First-principles data

* IrCrTa2 in P4/mmm: BEEF-vdW density of states within about 0.2 eV of the Fermi level 0.715 states/eV per atom, mean Fermi velocity 3.730 10⁵ m/s
* InAuNi2 in P4/mmm: DFT (LDA) (remark: doubtful: the average over energy may be far from the value at the Fermi level itself, and can even change the other way) density of states within about 0.2 eV of the Fermi level 0.304 states/eV per atom
* WNb in Fd-3m, uniaxial strain ε = -3% along [001]: DFT (LDA) density of states within about 0.2 eV of the Fermi level 0.588 states/eV per atom, mean Fermi velocity 8.011 10⁵ m/s, energy relative to the unstrained cell 16.46 meV/atom, uniaxial stress, positive in tension -10.95 GPa
* TaNb2 in C2/m, uniaxial strain ε = +0.5% along [100]: DFT (LDA) density of states within about 0.2 eV of the Fermi level 1.381 states/eV per atom, mean Fermi velocity 4.841 10⁵ m/s, energy relative to the unstrained cell 0.075 meV/atom, uniaxial stress, positive in tension 0.482 GPa
* Au2Nb5Ta3 in Amm2: vdW-DF-cx density of states within about 0.2 eV of the Fermi level 0.933 states/eV per atom
* InPdCu in C2/m, at the lattice parameters of PtPdIn: SG4 density of states within about 0.2 eV of the Fermi level 0.399 states/eV per atom
* Zr3STe3Se2 in P1: rVV10 density of states within about 0.2 eV of the Fermi level 0.136 states/eV per atom, shear modulus (Hill average) 19.11 GPa, Young's modulus (Hill average) 47.28 GPa, Poisson's ratio (Hill average) 0.237
* Ru2Sc3Al in P4/mmm, at the lattice parameters of MgSc3Ru2: vdW-DF2 density of states within about 0.2 eV of the Fermi level 0.567 states/eV per atom
* Ta2ZrHfSi2 in I4mm: hybrid DFT (HSE06) density of states within about 0.2 eV of the Fermi level 0.326 states/eV per atom, shear modulus (Hill average) 77.80 GPa, Young's modulus (Hill average) 202.7 GPa, elastic constant C11 222.1 GPa, elastic constant C12 187.8 GPa, elastic constant C13 94.54 GPa
* Pt3SnGe2 in P6/mmm, at the lattice parameters of SnCo3Ge2: DFT (r2SCAN) density of states within about 0.2 eV of the Fermi level 0.482 states/eV per atom
* SnSc2Te in R3m: DFT (PBEsol) density of states within about 0.2 eV of the Fermi level 0.545 states/eV per atom, mean Fermi velocity 3.167 10⁵ m/s, shear modulus (Hill average) 20.14 GPa, Young's modulus (Hill average) 54.53 GPa, elastic constant C11 75.07 GPa, elastic constant C12 45.77 GPa
* Al3NiCo2 in C2/m, -1.5% biaxial strain parallel to (001): DFT (LDA) density of states within about 0.2 eV of the Fermi level 0.424 states/eV per atom
* PdPtHf2 in Amm2: r2SCAN+SOC density of states within about 0.2 eV of the Fermi level 0.517 states/eV per atom, mean Fermi velocity 3.723 10⁵ m/s
* Sc2SeS in R-3m: DFT (PBEsol) density of states within about 0.2 eV of the Fermi level 0.496 states/eV per atom, mean Fermi velocity 4.241 10⁵ m/s, shear modulus (Hill average) 50.36 GPa, Young's modulus (Hill average) 129.0 GPa, Drude plasma energy (mean over directions) 4.041 eV, Drude plasma energy (in the basal plane) 4.541 eV
* La2MgSr in Fm-3m: r2SCAN+SOC density of states within about 0.2 eV of the Fermi level 0.937 states/eV per atom, mean Fermi velocity 3.598 10⁵ m/s
* Sn2CuSrSi in I4mm: DFT (r2SCAN) density of states within about 0.2 eV of the Fermi level 0.201 states/eV per atom
* Hf2BSe in R3m: AM05 density of states within about 0.2 eV of the Fermi level 0.411 states/eV per atom, mean Fermi velocity 4.361 10⁵ m/s
* GaTi2Sb3 in P-4m2, at the lattice parameters of Zr2GaSb3: DFT (PBEsol) density of states within about 0.2 eV of the Fermi level 0.525 states/eV per atom
* HfCuP2 in P4/nmm: vdW-DF-cx (remark: doubtful: the average over energy may be far from the value at the Fermi level itself, and can even change the other way) density of states within about 0.2 eV of the Fermi level 0.307 states/eV per atom
* IrPd5Mo2 in Amm2, +3.38% [100]/[001] shear strain: MS-B86bl density of states within about 0.2 eV of the Fermi level 0.718 states/eV per atom, energy relative to the unstrained cell 4.190 meV/atom, shear stress 2.724 GPa
* PtNbGe in P63mc: DFT (LDA) density of states within about 0.2 eV of the Fermi level 0.706 states/eV per atom
* AlTi4GeN2 in P-6m2: DFT (r2SCAN) density of states within about 0.2 eV of the Fermi level 0.430 states/eV per atom
* Ti3Ir2CuGaAl2 in Amm2: DFT (PBEsol) density of states within about 0.2 eV of the Fermi level 0.454 states/eV per atom, shear modulus (Hill average) 92.11 GPa, Young's modulus (Hill average) 235.7 GPa, Poisson's ratio (Hill average) 0.280, longitudinal speed of sound in a polycrystal 5.767 km/s, transverse speed of sound in a polycrystal 3.190 km/s
* GaPdRhMg in F-43m: BEEF-vdW density of states within about 0.2 eV of the Fermi level 0.447 states/eV per atom, mean Fermi velocity 5.155 10⁵ m/s, Drude plasma energy (mean over directions) 5.462 eV, resistivity times mean free path, ρλ (mean over directions) 11.86 10⁻¹⁶ Ω m²
* CuAg3 in Pm-3m: r2SCAN+D3(BJ) density of states within about 0.2 eV of the Fermi level 0.253 states/eV per atom
* Ti2CdN in Cmcm: DFT (r2SCAN) density of states within about 0.2 eV of the Fermi level 0.639 states/eV per atom
* PtTa in Cmcm: hybrid DFT (HSE06) density of states within about 0.2 eV of the Fermi level 0.603 states/eV per atom, mean Fermi velocity 4.278 10⁵ m/s
* AlPdMg2 in P63/mmc: DFT (PBEsol) density of states within about 0.2 eV of the Fermi level 0.322 states/eV per atom, shear modulus (Hill average) 43.71 GPa, Young's modulus (Hill average) 111.1 GPa, elastic constant C11 151.9 GPa, elastic constant C12 71.20 GPa, elastic constant C13 46.19 GPa
* PbLiCa in I4/mmm: r2SCAN+SOC density of states within about 0.2 eV of the Fermi level 0.604 states/eV per atom
* ZnNaAs in P-6m2: DFT (LDA) density of states within about 0.2 eV of the Fermi level 0.026 states/eV per atom
* rutile WO2 in P42/mnm, -1% biaxial strain in the (100) plane: DFT (PBEsol) density of states within about 0.2 eV of the Fermi level 0.235 states/eV per atom, Drude plasma energy (mean over directions) 4.151 eV, resistivity times mean free path, ρλ (mean over directions) 17.08 10⁻¹⁶ Ω m², energy relative to the unstrained cell 2.582 meV/atom, mean in-plane stress, positive in tension -3.869 GPa
* CuAg2SiTe4 in I-42m: hybrid DFT (HSE06) density of states within about 0.2 eV of the Fermi level 0.436 states/eV per atom